r2SCAN+rVV10 predicts that the reaction Zr-O-H* + InMe3 → Zr-O-InMe2* + CH4 (next cycle's ligand exchange; following O-H* + ZrCl4 → O-ZrCl3* + HCl and then O-ZrCl3* + H2O → O-ZrCl2(OH)* + HCl and then O-ZrCl2(OH)* + H2O → O-ZrCl(OH)2* + HCl and then O-ZrCl(OH)2* + H2O → O-Zr(OH)3* + HCl; the grafted Zr is bonded to one O and one OH of the surface) on α-cristobalite SiO2(101) with 4.9 single silanols per nm² (1.63 nm² cell) has a ZPE correction to the activation energy relative to the adsorbed state of -0.05 eV, a ΔZPE (separated reactants → transition state) of 0.00 eV and a ZPE contribution to the adsorption energy of the intact reactant of 0.04 eV.

r2SCAN+rVV10 gives the etch step (*N)3Si(NH2) + HCl(g) → (*N)2SiCl(NH2) + *NH (HCl breaking the Si-N back bond) on β-Si$_3$N$_4$(10$\bar{1}$0) with a mixed termination of 4.5 NH$_2$ nm⁻² and 4.5 NH nm⁻² (supercell cross-section 1.32 nm²) (remark: a proton is already shared or passed in the adsorbed state; the saddle covers only a later part of the step) a zero-point energy correction to the barrier relative to the adsorbed reactant of -0.03 eV.